Simulation summary

Nb2WV3C3 (niobium tungsten vanadium carbide) (space group R3, rhombohedral) / TPSS / alloy formation enthalpy from the P3m1 parent compounds NbVC and WVC: -8.457 meV per atom